Simulation summary

NiCaF5 (Immm) was studied in SevenNet-0 (machine-learned potential) (remark: doubtful: it relaxed to a cell whose proportions differ from the given one's by over 8%), where its incompressibility equals 63 GPa.
Within DFT (PBEsol), Bi2ScNaO6 (R3) is found to have an incompressibility of 103 GPa.
ZnInSnN3 (Cc) was studied in PET-OMAD-S (machine-learned potential), where its incompressibility equals 136 GPa.
double perovskite cesium sodium scandium chloride was studied in DFT (PBEsol), where its incompressibility equals 22 GPa.
InPt2Lu2 (P4/mbm) (fixed Y2Pt2In cell) was studied in SevenNet-0 (machine-learned potential), where its incompressibility equals 82 GPa.
AgCo3Ti8 (P4/mmm) was studied in EAM (force field), where its incompressibility equals 115 GPa.
NiCs2IClBr2 (Pm) (fixed Cs2PtIClBr2 cell) was studied in DFT (PBEsol), where its incompressibility equals 9 GPa.
Ga2AuPdZr2 (P3m1) (ordered, space group P3m1, 25% unlike pairs) was studied in PET-OMAD-S (machine-learned potential), where its incompressibility equals 109 GPa.